- Ba2TiSnO6 in Fm-3m: vdW-DF3-opt1 θD^el 550.7 K